DFT results

HSE06 run on RbLaMo₂O₈ (space group P4/nnc, No. 126), Ba-for-Rb substitution, site fraction 1/4 (remark: doubtful: it includes the strain energy of another functional's geometry) finished: substitution energy = -0.38 eV
LDA run on HfTi4N5 (space group I4/mmm), Bi substituting for Hf, 1 in 5 (remark: doubtful: it includes the strain energy of another functional's geometry) finished: substitution energy = 9.52 eV